DFT results

orthorhombic Ga2MnO8Po [Cmmm] by r²SCAN → hole mass (along a) 2.1 m_e, hole mass (along b) 3.9 m_e, hole mass (along c) 8.4 m_e
orthorhombic Ba6MgZn5 [Cmmm] by r²SCAN → permittivity at 633 nm (ε1) -2.1, permittivity at 633 nm (ε2) 13
monoclinic CoNiSn4Y2 [Pm] by r²SCAN → shear modulus 32.4 GPa, Young's modulus 85.9 GPa, Poisson ratio 0.33, density 7.26 g/cm³, hydrostatic bulk modulus 80.8 GPa, universal anisotropy index 0.99
monoclinic Ge3Pd9Sr [C2/m] by r²SCAN → field gradient Vzz (Sr) -1.18 ×10²¹ V/m², field gradient's asymmetry (Sr) 0.26, quadrupole coupling size (Sr) 8.72 MHz, highest NQR line (Sr) 1.44 MHz
trigonal Ba3SeTe2 [P-3m1] by HSE06 → calculated least direct gap 2.71 eV, calculated band gap with spin-orbit coupling 2.06 eV, calculated least direct gap with spin-orbit coupling 2.48 eV
Y2ScRh3 [Cmmm] by r²SCAN → wavelength (dip in reflectance) 450 nm, reflectance (dip in reflectance) 29 %
orthorhombic B2Mn6Si [Immm] by r²SCAN → mean Bader charge (Mn) 0.39 e, mean Bader charge (Si) -0.60 e, mean Bader charge (B) -0.87 e
hexagonal AgIn3Ir2Y3 [P-62m] by r²SCAN → volume 21.7 Å³ per atom
CaMnCoSi2 [I-4m2] by r²SCAN → site moments (Mn) 2.95 μB, site moments (Co) -0.55 μB, site moments (Si) -0.06 μB
half-Heusler ErNiSb [F-43m] by r²SCAN → mean Bader basin volume (Er) 15.8 Å³, mean Bader basin volume (Ni) 16.4 Å³, mean Bader basin volume (Sb) 29.4 Å³
monoclinic Ba3CuIn [C2/m] by r²SCAN → resistivity times mean free path along worst axis 78.7 ×10⁻¹⁶ Ω m², spin polarisation of current -6 %
Au5GaBi [P4/mmm] by r²SCAN → formation energy 0.03 eV per atom
rhombohedral CdCl3Na [R-3] by r²SCAN+rVV10 → field gradient Vzz (Na) 0.121 ×10²¹ V/m², field gradient's asymmetry (Na) 0.00, quadrupole coupling size (Na) 0.305 MHz, highest NQR line (Na) 0.152 MHz, field gradient Vzz (Cd) 0.84 ×10²¹ V/m², field gradient's asymmetry (Cd) 0.00
monoclinic GeNi2Sr2 [C2/c] by r²SCAN → unscreened plasma energy of free electrons 2.40 eV, least unscreened plasma energy over polarisations 1.35 eV, lowest plasmon 11.55 eV, plasmonic quality −ε1/ε2 at 633 nm 0.12, sunlight absorbed by an opaque piece 46 %, daylight through a 10 nm film 36 %
rhombohedral Mo3Nb3Si2 [R32] by r²SCAN → mean Bader basin volume (Nb) 14.1 Å³, mean Bader basin volume (Mo) 16.2 Å³, mean Bader basin volume (Si) 16.4 Å³
Ba3Ti4O9 [C2] by r²SCAN+U shifted to the HSE06 gap → refractive index at 589 nm (along b) 2.85, refractive index at 589 nm (at 41° from a) 3.08, refractive index at 589 nm (at 19° from c) 3.45
rhombohedral KNp3O12Tl2 [R-3m] by r²SCAN shifted to the HSE06 gap with spin–orbit coupling → refractive index at 589 nm (across c) 2.52, refractive index at 589 nm (along c) 2.25
tetragonal BaGeMg2 [P4/nmm] by r²SCAN → colour CIELAB (L*) 76, colour CIELAB (a*) -1, colour CIELAB (b*) -2, colour CIELAB (C*) 3
Ti2InGa [P4/mmm] by r²SCAN → mean Bader basin volume (Ti) 13.0 Å³, mean Bader basin volume (In) 22.5 Å³, mean Bader basin volume (Ga) 20.4 Å³
monoclinic Al11RuY [C2/m] by r²SCAN → resistivity times mean free path along worst axis 20.1 ×10⁻¹⁶ Ω m²
triclinic C4H6O2S2 [P-1] by r²SCAN+rVV10 shifted to the HSE06 gap → refractive index at long wavelengths 1.80, electronic permittivity 3.24, refractive index at 589 nm 1.84, birefringence at long wavelengths 0.200, birefringence at 589 nm 0.227, Abbe number 29
tetragonal La4OSn2 [I4/mmm] by r²SCAN → site moments (Sn) -0.05 μB
trigonal PSi6V10 [P-31m] by r²SCAN → shear modulus 134 GPa, Young's modulus 328 GPa, Poisson ratio 0.23, density 5.38 g/cm³, hydrostatic bulk modulus 199 GPa, universal anisotropy index 0.08
monoclinic Cl4Cs2F2Re [C2/m] by r²SCAN+rVV10 → nearest neighbours (Re–F) 1.96 Å, nearest neighbours (Re–Cl) 2.36 Å, nearest neighbours (Cs–F) 2.98 Å